1. a-InGaO (In:Ga = 3:1), O atom (bonded to 3 In and 1 Ga; to 2 In and 1 Ga without the defect; 3.33 Å from the defect) at interstitial H (charge -1; as a hydroxyl; nearest metals In at 2.6 Å, In at 2.6 Å, In at 2.7 Å, In at 2.7 Å and In at 3.1 Å): HSE06 on r2SCAN geometries (remark: such values missed their lab check; a learned potential made the glass; metals trap two of the electrons, and in HSE06 such forms are almost never as stable as charge +1; includes a lasting rearrangement of the glass) C_Q(¹⁷O) 2.42 MHz
2. a-InGaZnO (In:Ga:Zn = 1:2:1), O atom (bonded to 2 Ga and 1 Zn; 3.28 Å from the defect) at an O vacancy with one H 3.3 Å away (charge -1; as H on metal; the missing O was bonded to 2 Ga and 1 Zn; the metals nearest to the vacant site are In at 1.5 Å, Ga at 1.8 Å, Zn at 2.1 Å, In at 3.2 Å and Ga at 3.3 Å): r²SCAN (remark: not checked against measurements; a learned potential made the glass; metals trap two of the electrons, and in HSE06 such forms are almost never as stable as charge +1; without the cell's charged background, about 0.2 eV higher per unit of positive charge; with the core hole its sign may differ) initial-state O 1s binding energy relative to the average for oxygen in the defect-free film 0.25 eV, defect-induced initial-state shift in the O 1s binding energy of the same atom -0.01 eV
3. a-InZnO (In:Zn = 2:1), O atom (bonded to 3 In; 3.38 Å from the defect) at an O vacancy (charge +2; the missing O was bonded to 3 In; nearest metals In at 2.0 Å, In at 2.5 Å, In at 3.4 Å, In at 3.5 Å and In at 3.7 Å): r²SCAN (remark: not checked against measurements; a learned potential made the glass; without the cell's charged background, about 0.2 eV higher per unit of positive charge; with the core hole its sign may differ) initial-state O 1s binding energy relative to the average for oxygen in the defect-free film -0.51 eV, defect-induced initial-state shift in the O 1s binding energy of the same atom -0.20 eV
4. hydroxyl-terminated α-Al₂O₃(0001) (15.3 μ-OH/nm²), band of the torsion of CH3 bonded to Si (mixed with the skeletal bend at OH bonded to two Al; 3 modes per cell) at the reacting site before the step O-SiMe3* + ZnEt2 → O-ZnEt* + SiMe3Et (earlier: SiMe3(NMe2) binds at O-H and loses NMe2 as HNMe2), 1.4 nm² cell: r2SCAN+rVV10 (remark: such values missed their lab check in r2SCAN+rVV10; less sure, as it couples to atoms that were held) harmonic vibrational frequency (intensity-weighted average) 336 cm-1, harmonic wavenumber after deuteration (H → D) 283 cm-1
5. the gas-phase dissociative ionization e⁻ + NiH(dmamp) → Ni(dmamp) + H⁺ + 2 e⁻, dmamp: 1-dimethylamino-2-methyl-2-propoxo: r2SCAN-D4//ωB97X-D3(BJ) (remark: not checked against measurements) thermochemical threshold at 0 K 16.61 eV
6. fluorinated wurtzite ZnO(0001), with 5.6 bridging F per nm², etch step *ZnF2 + *O + HF(g) + H2O(g) → *ZnF2-F + *O-H + H2O(g), where F is shared with Zn and Zn (HF splitting its H-F bond over ZnF2 and O, with H2O as the proton's relay), 1.08 nm² cell: r2SCAN+rVV10 (remark: not checked against measurements; other bonds change too; the polar slab has an unscreened field; the product isn't quite the equation's) energy change of reaction, separated reactants to products after desorption -0.89 eV, reaction energy from the separated reactants to the adsorbed products, before desorption -2.06 eV, desorption energy of the gaseous reaction product 1.17 eV
7. the gas-phase protolysis Ti(CH3)2Cp2 + N2H4 → Ti(NH2NH)(CH3)2Cp + CpH: PW6B95-D3(BJ)//ωB97X-D3(BJ) (remark: the same calculation in ωB97M-V missed its lab check on transition metals' reaction enthalpies) ΔH_rxn at 298 K 43.0 kJ mol⁻¹
8. CoSi2 in Fm-3m, F trapped at a vacancy of Si, F next to 1 Si and 2 Co: r²SCAN d_min(F-Si) 1.76 Å, d_min(F-Co) 2.02 Å, F offset from the closest perfect-lattice Si position (a vacancy) 1.04 Å
9. SiH4 adsorbed on Ru/Si-terminated CsCl-type RuSi(110) precovered with 12.3 F per nm², 0.97 nm² cell: r2SCAN+rVV10//rev-vdW-DF2 (remark: the same calculation in rev-vdW-DF2 missed its lab check on clean surfaces; the surface itself rearranges; the layer rearranges into a lower form than its reference; an adsorbed state may be short-lived; only a state on top of the layer, and a chemisorbed one may have been missed; it may split as it lands; the layer has a lower arrangement that the search missed; may include a further rebuilding of the surface) surface binding energy of the adsorbate, Eb (negative if bound) -0.32 eV
10. diamond-cubic germanium in Fd3̄m, Pt_Ge, at the measured lattice, charge +1, spin 1/2, about C3v symmetry, nucleus: Pt with 4 Ge at 2.41 Å, part of the defect and with the most spin: r2SCAN on HSE06 geometries (remark: transition-metal guests' couplings missed their lab check; sensitive to the k-mesh; rough, as it's sensitive to the k-mesh; the orbital term is left out, and may be large; in a test radical the isotropic part was over 25% off the all-electron value) b(¹⁹⁵Pt) (A∥ = a_iso + 2b) 239 MHz
11. H-terminated Si(001)-(2×1) except at the reaction site, reaction SiH2I2(g) → SiH2I* + I* (dissociative adsorption) at neighbouring atoms of two dimers in one row (bare Si and bare Si), 2.36 nm² cell: rev-vdW-DF2//r2SCAN+rVV10 (remark: not checked against measurements) binding energy before reaction (negative if bound) -0.73 eV, overall reaction energy, from the separated reactants to the product -2.84 eV
12. OsAl in Pm-3m, Ni migration by the vacancy mechanism, on Os's site, paired with a vacancy of Os: PBEsol on r2SCAN geometries (remark: the same calculation in r2SCAN missed its lab check; an upper bound) activation energy of diffusion at a fixed vacancy concentration 2.97 eV
13. decomposition of SiCl₂I₂* into SiClI₂* and Cl* over Ni/Si-terminated NiSi(010) (lattice constants ordered b < a < c): r2SCAN+rVV10//rev-vdW-DF2 (remark: not checked against measurements) ΔrE for separately adsorbed species -1.57 eV
14. cyclo[C(O)CH₂CH₂CHCHCH₂CH₂CH] surface species on platinum (111): r2SCAN+rVV10//rev-vdW-DF2 (remark: the same calculation in rev-vdW-DF2 missed its lab check) formation energy relative to H₂O(g), CH₄(g) and H₂(g) 7.43 eV
15. a-InZnO (In:Zn = 1:5), O atom (bonded to 3 Zn; to 4 Zn without the defect; 2.99 Å from the defect) at an O vacancy holding one H (charge -1; as H on metal; the missing O was bonded to 4 Zn; nearest metals Zn at 1.9 Å, Zn at 1.9 Å, Zn at 2.0 Å, Zn at 2.5 Å and In at 3.0 Å): r²SCAN (remark: such values missed their lab check; a learned potential made the glass; it may ionize in a larger cell; metals trap two of the electrons, and in HSE06 such forms are almost never as stable as charge +1) C_Q(¹⁷O) 1.94 MHz, electric-field-gradient (EFG) asymmetry η 0.55
16. tantalum hemicarbide in P3̄m1, Na diffusing by the vacancy mechanism, on Ta's site, paired with a vacancy of Ta, rich limits set by the pure elements or spontaneous vacancies, ignoring other compounds: RPBE on r2SCAN geometries (remark: the same calculation in r2SCAN missed its lab check; diffusion in real samples may be far faster) activation energy for diffusion including vacancy formation in the tantalum-rich limit 7.77 eV, activation energy for diffusion including vacancy formation in the carbon-rich limit 6.77 eV
17. bare Al(111), O atom (bonded to C, and to Al of the surface; one of 2 alike) of intact adsorbed CO2, coverage 0.91 per nm²: PBEsol ΔSCF on r2SCAN+rVV10 geometries (remark: its lab check passed, but had no case like this; at best metastable, as a reacted form is lower) O 1s core-level binding energy (CLBE, Fermi-level reference, aligned to one measured peak) 531.25 eV
18. Si₃N₄ (amorphous, surface NH₂: 4.3 nm⁻², surface NH: 4.3 nm⁻²), band of the scissor of NH2 bonded to Si (2 modes per cell) at the reacting site after the step N-H* + Hf(NMe2)4 → N-Hf(NMe2)3* + HNMe2, 1.2 nm² cell: GGA-PBEsol (remark: such values missed their lab check in r2SCAN+rVV10; one small patch, and a learned potential made the glass; the product may have lower forms) harmonic vibrational frequency (intensity-weighted average) 1462 cm-1
19. monoclinic hafnium oxide in P2₁/c, S_O-Ti_Hf pair, charge -2, spin 1, on the O site with 3 Hf at a mean 2.08 Å, about C1 symmetry, nucleus: O with 3 Hf at 2.10 to 2.15 Å and 1 Ti at 2.22 Å, 2.22 Å from the atom with the most spin: r2SCAN on HSE06 geometries (remark: the sign means little, as η is near 1) eQV_zz/h at the ¹⁷O nucleus 0.62 MHz
20. a-SiBCN containing 8 at.% H (Si₂₈B₂₄N₅₄C₈H₁₀ cell), reaction Si-N + CH3OH → Si-OCH3 + H-N of one molecule with one Si-N bond, at one 1.77 Å bond picked for a low transition state, with the attacked Si bonded to 3 N and 1 C, and the leaving N to 1 H, 1 B and 1 Si at angles of 108° and 146° to the bond, with the molecule beside it, before it reacts: r2SCAN+rVV10 (remark: the glass is a bond-switching model; other bonds change too) distance between the attacked Si and the leaving N 2.02 Å, Si–O distance (attacked atom to the molecule's O) 1.96 Å, distance of the transferred hydrogen atom from the molecule's oxygen atom 0.98 Å, N···H distance (leaving atom to transferred atom) 3.01 Å
21. amorphous In-Ga oxide (In:Ga = 2:1), Ga atom (bonded to 4 O; 3.43 Å from the defect) at interstitial H (charge +1; as a hydroxyl; nearest metals Ga at 2.4 Å, Ga at 2.4 Å, Ga at 2.4 Å, In at 2.8 Å and In at 2.9 Å): r²SCAN (remark: not checked against measurements; a learned potential made the glass; without the cell's charged background, about 0.2 eV higher per unit of positive charge; with the core hole its sign may differ) initial-state Ga 1s binding energy relative to the average for gallium in the defect-free film -0.34 eV, defect-induced initial-state shift in the Ga 1s binding energy of the same atom 0.02 eV
22. molybdenum in Im3̄m, Ti randomly substituted for Mo, 12.0 per 100 lattice sites: r2SCAN on PBEsol geometries rough proportion of the projected density of states (PDOS) at the Fermi energy due to molybdenum 87 %, rough proportion of the projected density of states (PDOS) at the Fermi energy due to titanium 13 %
23. α-cristobalite SiO2(101) with 4.9 single silanols per nm², band of the Si-O stretch of OH bonded to In and Si (one mode per cell) at the reacting site after the step O-H* + InMe3 → O-InMe2* + CH4, 1.6 nm² cell: rev-vdW-DF2 (remark: such values missed their lab check in r2SCAN+rVV10; the product may have lower forms) harmonic frequency ω 832 cm-1
24. HfSiO4 in I41/amd, N on O's site next to a vacancy of O, charge +3, atom: O with 1 N at 1.57 Å, 1 Si at 1.72 Å and 1 Hf at 2.16 Å, 1.6 Å from the defect: r2SCAN ΔSCF (remark: such values missed their lab check) O 1s XPS chemical shift relative to the defect-free host 2.95 eV, O 1s BE shift due to initial-state effects, relative to the perfect lattice 3.33 eV, core-hole screening component of the oxygen 1s XPS chemical shift vs. the defect-free crystal -0.38 eV
25. gold at the coincidence-lattice interface between the (110) face of Mo and the (001) face of TiN, one solute atom per 0.84 nm², matched at 12:10 surface cells, rotated by 26.2°, TiN strained by -1.9% and -4.1%: r²SCAN (remark: this method missed its lab check; an idealized interface, with no sites tried inside the TiN; the fracture surfaces are metastable) Rice-Wang change in work of separation per solute atom, solute on the TiN fracture surface (negative if embrittling) 0.63 eV, segregation-induced change in W_sep per unit area (solute staying on the TiN fracture surface) 0.12 J m-2
26. Ti₂AlN in P6₃/mmc, one Cl atom captured by the N monovacancy: r²SCAN (remark: not checked against measurements) log10 of the vacancy-to-host-atom ratio at which half of the chlorine is trapped at 100 °C -33.4, log10 of the vacancy-to-host-atom ratio at which half of the chlorine is trapped at 400 °C -18.6, log10 of the vacancy-to-host-atom ratio at which half of the chlorine is trapped at 800 °C -11.8
27. amorphous In-Zn oxide (In:Zn = 1:3), In atom (neighbours O at 2.07, 2.22, 2.27, 2.27 and 2.37 Å; H at 1.73 Å; nearest metal Zn at 2.90 Å; 1.73 Å from the defect) at an O vacancy with one H 3.4 Å away (charge -1; as H on metal; the missing O was bonded to 3 In and 1 Zn; the metals nearest to the vacant site are In at 1.7 Å, Zn at 2.0 Å, Zn at 2.2 Å, Zn at 2.7 Å and Zn at 3.0 Å): r2SCAN ΔSCF (remark: not checked against measurements; a learned potential made the glass; it may ionize in a larger cell; metals trap two of the electrons, and in HSE06 such forms are almost never as stable as charge +1; without the cell's charged background, about 0.2 eV higher per unit of positive charge) indium 3d core-level binding energy minus its mean value in the film without defects -0.19 eV
28. silicon carbide in F4̄3m, H_i at the 90° C-core Shockley partial, Burgers vector 1/6⟨112⟩, line along ⟨110⟩, glide plane (111), core structure: glide set, with the double-period reconstruction, one defect per 12.3 Å of line: r²SCAN (remark: this method missed its lab check in Si) binding energy to the dislocation (positive = attractive) at a Fermi level 0.52 eV above the VBM 1.28 eV, binding energy to the dislocation (positive = attractive) at a Fermi level 1.72 eV above the VBM 1.66 eV
29. amorphous silicon oxycarbide with 9% C and no H (modelled as Si42C10O64), reaction Si-O + CH3OH → Si-OCH3 + H-O of one molecule with one Si-O bond, at one 1.68 Å bond picked for a low product, with the attacked Si bonded to 3 O and 1 C, and the leaving O to 2 Si at an angle of 125° to the bond: transition-state theory on r2SCAN+rVV10 (remark: not checked against measurements; the glass is a bond-switching model; may be several orders of magnitude too high; no tunnelling or back reaction) intrinsic rate constant at 25 °C with the molecule in place at the bond (log10 of the value in s⁻¹) 8.8, common logarithm of the rate per bond in s⁻¹ at sorption equilibrium with 1 bar of gas at 25 °C 8.8
30. surface reaction CH₃C(CH₃)N* → CH₃C(CH₂)N* + H* over η2-CuAl(001) (Al/Cu termination, b < c < a setting): optB88-vdW//rev-vdW-DF2 (remark: not checked against measurements) ΔrE for separately adsorbed species -0.10 eV
31. PSG with a 1:8 P:Si atomic ratio (modeled as Si₃₂P₄O₇₄), reaction P=O + HCl → P(Cl)-OH of one molecule with one P=O bond, lowest found in a search over such bonds: PBE0-D3(BJ) on r2SCAN+rVV10 geometries (remark: barely checked against measurements; the glass is a bond-switching model; probably about 0.2 eV too low, to judge by coupled cluster on molecules) transition-state energy relative to the gas-phase molecule and pristine glass 0.83 eV
32. antipolar o-HfO₂ (Pbca) with 6.25% of cation sites occupied by Y and 6.25% by V, stress-free, one quasi-random Hf28Y2V2O64 cell: GGA-PBEsol (remark: not checked against measurements) shortest pseudocubic lattice parameter 4.987 Å, pseudocubic lattice parameter bpc, with apc ≤ bpc ≤ cpc 5.048 Å, largest pseudocubic lattice parameter 5.209 Å